Computed values

cerium tantalum tungsten nitride (Ce₂TaWN₆) in P2₁/c was studied in r2SCAN, where its states at the Fermi level per eV per atom of its element (Ce 5d) equals 0.038, its states at the Fermi level per eV per atom of its element (Ce 4f) equals 1.36, its states at the Fermi level per eV per atom of its element (Ta 5d) equals 0.23, its states at the Fermi level per eV per atom of its element (W 5d) equals 0.38 and its states at the Fermi level per eV per atom of its element (N 2p) equals 0.050.

MgAu₄Al₂ intermetallic in P6₃/mmc was studied in r2SCAN, where its states at the Fermi level per eV per atom of its element (Au 5d) equals 0.050 and its states at the Fermi level per eV per atom of its element (Al 3p) equals 0.21.

Within r2SCAN, Cr₂FeIr₉ intermetallic in P4/mmm is found to have a states at the Fermi level per eV per atom of its element (Cr 3d) of 0.71, a states at the Fermi level per eV per atom of its element (Fe 3d) of 0.47 and a states at the Fermi level per eV per atom of its element (Ir 5d) of 0.71.

ScPt₂Zn₂Ga₂ intermetallic in R-3m was studied in r2SCAN, where its states at the Fermi level per eV per atom of its element (Sc 3d) equals 1.06, its states at the Fermi level per eV per atom of its element (Pt 5d) equals 0.21, its states at the Fermi level per eV per atom of its element (Zn 3d) equals 0.016, its states at the Fermi level per eV per atom of its element (Ga 4s) equals 0.055 and its states at the Fermi level per eV per atom of its element (Ga 4p) equals 0.48.